Calculated properties

Compound, Symmetry, System, Method, Remark, Result
RhSi, "Pnma, no. 62", "vanadium impurity atoms dissolved, rich limits from the elemental reference phases or the onset of spontaneous vacancy formation, neglecting secondary compound phases", RPBE on r²SCAN geometries, not checked against measurements, "equilibrium activation energy for diffusion by the interstitial mechanism, relative to its most stable site (Rh-rich limit) 3.17 eV; equilibrium activation energy for diffusion by the interstitial mechanism, relative to its most stable site (Si-rich limit) 3.79 eV"
amorphous SiO2 with 4.1 OH per nm², -, "band of the N-C stretch of CH2 bonded to C and N (mixed with the rock of CH3 bonded to C; C-C stretch of CH3 bonded to C; the lower in wavenumber of 2 such; one mode per cell) at the reacting site before the step (O)2Hf(NEtMe)2* + H2O → (O)2Hf(NEtMe)(OH)* + HNEtMe (earlier: Hf(NEtMe)4 binds at O-H and loses NEtMe as HNEtMe, then the grafted group loses NEtMe as HNEtMe to another O-H), 1.5 nm² cell", rev-vdW-DF2, "one small patch, and a learned potential made the glass", mean bond distance of the stretching bonds 1.460 Å
Ta2N, P-31m, "interstitial B, B takes a site of N and pushes that atom out, under 1 bar each of B2H6 and H2, if no compound forms", r2SCAN meta-GGA, "not checked against measurements; the lowest interstitial has a host atom off its site, which may take a high barrier to reach; in the undisturbed crystal it would dissolve less, bind to vacancies more strongly and perhaps move faster; beyond the dilute limit, so only a formal value", log₁₀ solubility of B (B/host atomic ratio) at 100 °C 4.4; log₁₀ solubility of B (B/host atomic ratio) at 400 °C 4.7; log₁₀ solubility of B (B/host atomic ratio) at 800 °C 5.0
"Ge(100)-(2×1):H,SH (one of each per dimer, SH at the same end of every dimer in a row)", -, "band of the S-H stretch of weakly hydrogen-bonded SH bonded to Ge (one mode per cell) at the reacting site after the step S-H* + MoO2Cl2 → S-MoO2Cl* + HCl, cell area 1.3 nm²", DFT (PBEsol), "not checked against measurements; the product may have lower forms; rough, from few k-points", total in-plane IR intensity per cell (both components added) 270 km/mol
clean (0001) surface of hexagonal La2O3, -, "surface O atom (bonded to 3 La, and to Si of the adsorbate; 0.5 Å above the adsorbate-free surface's top heavy atom) beside reacted SiHMe3 (split into C3H9Si (on O) and H (on La)), at a coverage of 0.83/nm²", r²SCAN ΔSCF on r²SCAN+rVV10 geometries, "its lab check passed, but had no case like this; the substrate's O line converged slowly; other products may be lower; a little less sure, as it converged slowly", ΔBE(O 1s) vs. the substrate peak 1.96 eV; screening component of the substrate-referenced oxygen 1s binding-energy shift 0.82 eV
Ru, "P63/mmc, no. 194", "freestanding 0.68-nm-thick (11-20)-oriented thin film, slab of 5 atomic layers, ordered O adlayer (5 atoms/nm²) on the top surface, 300 K, transport along [0001]", PBEsol on rescaled r²SCAN geometries, not checked against measurements; functionals differ widely on its moments, "width-normalised Sharvin conductance GSh/W 8.36 G₀/nm; ballistic conductance per unit area 0.962 ×10¹⁵ S/m²; ballistic G/A as a fraction of the bulk value 0.568; bulk-normalized conductivity (CRTA, same τ as bulk) 0.172; fraction of the adsorbate-free film's ballistic conductance along the same lattice direction 0.673"
hexagonal BN, -, "V_N–Mg_B, at the measured lattice, charge -1, spin 1/2, about Cs symmetry, nucleus: N with 3 B at 1.47 Å and 1 Mg at 2.34 Å, 4.09 Å from the atom with the most spin", HSE06 hybrid DFT, -, p-orbital spin population in the atom's PAW sphere 0.006 electrons
rhombohedral BaO3Ti, -, point defect Au_Ba, r²SCAN with HSE06 band edges, this method missed its lab check, lowest stable defect charge state -1 e
baddeleyite (O2Zr), -, "point defect Pt_Zr, charge +2, spin 1, about C1 symmetry, nucleus: Pt with 6 O at 1.93 to 1.98 Å, part of the defect, 1.96 Å from the atom with the most spin", PBEsol on HSE06 geometries, "a lower, rearranged state exists", net spin within the atom's Voronoi cell 0.586 electrons
reaction WOF4(g) + 2 NH3(g) → W(s) + N2(g) + H2O(g) + 4 HF(g), -, -, ωB97M(2) with measured sublimation enthalpies, the same calculation in ωB97M-V missed its lab check, reaction enthalpy at 298 K 2.89 eV
gaseous PCl2(OiPr), -, name: dichloro(isopropoxy)phosphine, G0W0@ωB97X-D3(BJ)//ωB97X-D3(BJ), not checked against measurements, "ionization energy of occupied level 16, counted from the highest, degenerate levels grouped 20.9 eV; ionization energy of occupied level 17, counted from the highest, degenerate levels grouped 23.0 eV; ionization energy of occupied level 18, counted from the highest, degenerate levels grouped 24.9 eV; ionization energy of occupied level 19, counted from the highest, degenerate levels grouped 25.4 eV; ionization energy of occupied level 20, counted from the highest, degenerate levels grouped 26.2 eV; ionization energy of occupied level 21, counted from the highest, degenerate levels grouped 32.6 eV"
amorphous HfSiO4, -, "reaction Hf-O + H2S → Hf-SH + H-O of one molecule with one Hf-O bond, at one 2.09 Å bond picked for a low transition state, with the attacked Hf bonded to 6 O, and the leaving O to 3 Hf at angles of 97° and 151° to the bond", rev-vdW-DF2 on r²SCAN+rVV10 geometries, "barely checked against measurements; a learned potential made the glass; other bonds change too; probably about 0.2 eV too low, to judge by coupled cluster on molecules; the search is unsure in glasses with a metal; the attacked bond doesn't fully break", relative TS energy ΔETS (w.r.t. the gas-phase reactant and guest-free glass) -0.07 eV; barrier to reaction from the molecule's energetically most favourable state beside the bond 0.79 eV
vacancy of Mo beside O on Te's site in free-standing monolayer 2H-MoTe2, -, -, HSE06 hybrid DFT, not checked against measurements, association energy for neutral defects (positive if bound) 0.28 eV
dissociation of adsorbed CF4 into adsorbed CF3 and F on Pt(111), -, -, rev-vdW-DF2, this method missed its lab check; the program warned about an electronic state, "ETS − EIS, with the adsorbed reactant as initial state 2.53 eV; saddle-point energy with respect to the gaseous reactant 2.37 eV"
CH3CH2CH2CH3(ads) on Ni2Al3(10-11) with Al termination, -, -, r²SCAN+rVV10//rev-vdW-DF2, the same calculation in rev-vdW-DF2 missed its lab check on binding energies, Gibbs free energy change on adsorption (harmonic) at 200 °C and 10 Pa 0.69 eV; Gibbs free energy change on adsorption (harmonic) at 300 °C and 10 Pa 0.91 eV; Gibbs free energy change on adsorption (harmonic) at 400 °C and 10 Pa 1.12 eV
4H-CSi, "P63mc, no. 186", "V_C–O_C, C_h–C_k site pair, M(q = +2) = 0 μ_B, M(q = +1) = 1 μ_B", DD-r²SCAN + one-dimensional multiphonon theory with HSE06 coupling, "such values missed their lab check badly, and real capture can be far faster", "direct multiphonon-emission cross section for valence-band hole capture at 300 K, q = +1 5.8e-20 cm²"
a-In-Ga-O (cation ratio In:Ga = 1:5), -, "O atom (bonded to 3 Ga; 2.68 Å from the defect) (the lower in coupling of 2 such) at an O vacancy holding two H (charge 0; as two H on metals; the missing O was bonded to 3 Ga; nearest metals Ga at 1.9 Å, Ga at 2.0 Å, Ga at 2.1 Å, Ga at 3.7 Å and Ga at 3.9 Å)", HSE06 on r²SCAN geometries, such values missed their lab check; a learned potential made the glass, electric quadrupole coupling constant C_Q of the O-17 nucleus 3.79 MHz
amorphous In-Ga-Zn oxide (In:Ga:Zn = 3:1:1), -, "O atom (bonded to 3 In and 1 Zn; 2.95 Å from the defect) at an O vacancy (charge +2; the missing O was bonded to 2 In and 1 Ga; nearest metals Ga at 1.7 Å, In at 2.1 Å, In at 2.3 Å, In at 3.2 Å and Ga at 3.3 Å)", r2SCAN meta-GGA, such values missed their lab check; a learned potential made the glass, electric quadrupole coupling constant C_Q of the O-17 nucleus 1.10 MHz; asymmetry parameter η of the electric field gradient tensor 0.77
hexagonal GaN, -, "V_Ga–P_N, charge -3, Cs symmetry, local vibrational mode: the highest of 3, in a phonon gap", RPBE at r²SCAN's lattice, "its lab check passed, but had no case like this", ω_harm 415 1/cm
CH3NH2(ads) → CH3(ads) + NH2(ads) on Mo/Si-terminated t-MoSi2(110), -, -, RPBE//rev-vdW-DF2, not checked against measurements, "reaction energy E_rxn, non-interacting separate adsorbates 0.06 eV"
Ga on W's site in amorphous Ru46W28N26, -, mean over sites, r2SCAN meta-GGA, a learned potential made the glass, Bader charge of Ga 0.78 e; atomic volume of Ga from Bader analysis 11.7 Å^3; local magnetic moment of Ga 0 μ_B; shortest interatomic distance from Ga 2.05 Å
pristine molybdenum (110) substrate, -, "surface Mo atom (bonded to 10 Mo, and to W and Cl of the adsorbate; level with the adsorbate-free surface's top heavy atom) beside reacted WCl6 (split into Cl2W (on Mo) and 4 × Cl (on Mo)), at a coverage of 0.89/nm²", r²SCAN+rVV10, other products may be lower, shortest Mo–Mo bond 2.65 Å; max. Mo-Mo bond distance 3.21 Å; Mo–W bond length to the adsorbate 2.58 Å; Mo–Cl bond length to the adsorbate 2.61 Å
zinc blende GaN co-doped with 8.33% Li and 16.7% Hf on the cation sites, -, "fully relaxed Ga36Hf8Li4N48 supercell, one special quasi-random structure", r2SCAN meta-GGA, not checked against measurements, relative energy with respect to the wurtzite phase 80.3 meV per formula unit
ferroelectric orthorhombic HfO2, -, "Zr_Hf–F_O, global-minimum configuration found for each charge state", DD-r²SCAN, not checked against measurements, relaxation volume ΔV_rel of the 0 charge state 3.8 Å^3